DFT results

We ran isotropic Eliashberg theory in PBEsol on Zr3InH [Pm-3m] and found that its superconducting critical temperature T$_{c}$ from the isotropic Eliashberg equations is 2.8 K.
We ran r²SCAN on Ge$_{4}$Te$_{3}$I$_{2}$ [Cm] and found that its effective hole mass m$_{h}$* along the direction of largest mass is 2.01 m0, its DOS effective mass m$_{d}$* for holes is 0.56 m0, its energy separation to the next band at the valence band maximum is 0.47 eV, its minimum splitting between the top two valence bands near the VBM is 0.26 eV and its average in-plane m$_{h}$* is 0.22 m0.
When AgCaO$_{2}$ [Cmme] is calculated with r²SCAN+rVV10, from the optical spectrum, the Drude plasma energy ħω_p is 2.98 eV.
When NaNbO$_{2}$ [R3m] is calculated with HSE, the calculated lowest direct bandgap is 2.51 eV, the density ρ is 5.63 g/cm^3 and the energy relative to competing phases is 25 meV atom⁻¹.
We ran HSE on Na$_{2}$ZrSe$_{3}$ [C2/m] and found that its calculated lowest direct bandgap is 2.26 eV.
When MgPtSn [P6$_{3}$mc] is calculated with r²SCAN, the density ρ is 9.35 g/cm^3, the energy relative to competing phases is 142 meV atom⁻¹, the cohesive energy E$_{c}$ is 4.14 eV/atom and the DOS at E$_{F}$ is 0.35 per eV per atom.
We ran r²SCAN+rVV10 on rock-salt zinc telluride and found that its calculated electronic band gap is 0.00 eV. When ZnTe (sphalerite, F-43m) is measured, the band gap is 2.25 eV (at Γ).
When ordered Hf$_{0.5}$Ti$_{0.5}$Ru [Fm$\bar{3}$m] is calculated with r²SCAN, the room-temperature resistivity is 7.9 micro-ohm cm.
When Tl$_{2}$ZnSe$_{2}$S$_{2}$ [C2] is calculated with vdW-DF-cx, the formation energy per atom is -0.28 eV/atom.
When LuSBr [Pmmn] is calculated with HSE, the calculated lowest direct bandgap is 3.90 eV.
When ZnGa$_{2}$GeO$_{6}$ [R3] (temperature: 300, carriers: electrons, doping: 19) is calculated with r²SCAN's bands with HSE06's correction to the gap (with spin-orbit coupling), the calculated band gap in the presence of spin-orbit coupling is 4.14 eV.
When RhCuH$_{2}$ [R$\bar{3}$m] is calculated with r²SCAN, the formation energy per atom is 0.03 eV/atom.